Within AMSET (r²SCAN's bands fitted to HSE06's, with spin-orbit coupling), In8Ga3AlAs12 [I-4] (temperature: 300, bands: hse06, carriers: electrons, doping: 19) is found to have a mobility of electrons at 300 K by AMSET of 7517 cm²/(V s), a mobility of electrons at 300 K by AMSET along the second-best axis of 7691 cm²/(V s), a share of polar phonons in the pure crystal's scattering of electrons at 300 K of 96 %, a rate at which polar phonons scatter electrons in the pure crystal at 300 K of 4.7 per ps, a mobility with 10¹⁹ electrons per cm³ at 300 K by AMSET of 2218 cm²/(V s) and a conductivity with 10¹⁹ electrons per cm³ at 300 K by AMSET of 3554 S/cm. AlSiTe [R-3m] (temperature: 300, carriers: electrons, doping: 19) was studied in AMSET in r²SCAN with spin-orbit coupling, where its mobility of electrons at 300 K by AMSET equals 121 cm²/(V s), its Seebeck coefficient with 10¹⁹ electrons per cm³ at 300 K by AMSET equals -410 μV/K and its peak power factor with electrons at 300 K by AMSET equals 50.5 μW/(cm K²).